Calculated properties

| compound | symmetry | case | method | remark | result |
|---|---|---|---|---|---|
| Si(001)-2x1:Br | - | neutral N atom on Si's site, 2.36 nm² surface cell | rev-vdW-DF2//r2SCAN+rVV10 | r2SCAN+rVV10 missed its lab check; includes a rearrangement of the surface | layer-9-to-layer-3 segregation energy, inter-row position, negative values favour segregation 0.17 eV; segregation energy from the ninth to the third atomic layer (under a dimer row), negative if favourable -0.39 eV; E_seg(9→4), inter-row site, negative = favourable 0.17 eV; energy of the atom in the fourth layer under a dimer row relative to the ninth layer -0.28 eV; energy change on moving the atom from the ninth to the sixth layer 0.00 eV |
| 3C-SiC | F-43m | rhodium on the silicon site, net spin moment: 1 μB for charge 0, 2 μB for charge -1 | HSE06 | - | offset ΔQ of the potential energy curve minima for charge states 0 and -1 0.72 amu^½ Å; largest atomic displacement between the 0 and -1 charge states 0.06 angstrom |